Computed values

With PBEsol, we obtain for a sheet of 1T-PtSe2 (P-3m1) (3 layers) a work function φ of 4.78 eV. Calculations on the (010) face of In2SbBi (P2_1/m) (7.2 Å thick layer) with PBEsol yield a work function φ of 4.08 eV.